r²SCAN predicts that orthorhombic Sr2HfZrF12 (C222, #21) has a formation energy of -4.21 eV atom⁻¹.